Computed values

| Compound | Case | Theory | Remark | Result |
|---|---|---|---|---|
| the reaction AlCl3* + NiCl2* → AlCl4* + NiCl* on Al-terminated Ni2Al3(10-11) | - | RPBE//rev-vdW-DF2 | this method puts whole depositions too far uphill | surface reaction energy ΔE, each adsorbate in its own cell 0.66 eV |
| the reaction CH2NCCH* → CHCN* + CH2* on Al/Cu-terminated η2-CuAl(001) (axes b < c < a) | - | RPBE//rev-vdW-DF2 | not checked against measurements | surface reaction energy ΔE, each adsorbate in its own cell -0.51 eV |
| Ge(100)(2×1)-H, one H atop each dimer atom | etch step (*Ge)GeF3 + F(g) → *Ge• + GeF4(g) (F• breaking the last Ge-Ge back bond; once the site has reacted with 2 HF), 1.28 nm² supercell | RPBE//r2SCAN+rVV10 | not checked against measurements | reaction energy ΔE = E(separated products) − E(separated reactants) -3.27 eV |
| α-cristobalite SiO2(101) slab with 4.9 single Si–OH groups per square nanometer of surface | reaction O-SiHCl2* + OH → O-SiCl2* + H2O (hydrogen abstraction by a radical; following O-H* + SiHCl3 → O-SiHCl2* + HCl; the grafted Si is bonded to one O of the surface), cell area 1.63 nm² | HSE06-D3(BJ)//r2SCAN+rVV10 with a ωB97M-V cluster correction | not checked against measurements | reaction energy after byproduct desorption, relative to the separated reactants -1.10 eV; relative energy of the adsorbed product state before desorption (separated reactants = 0) -1.48 eV; gaseous product desorption energy 0.38 eV |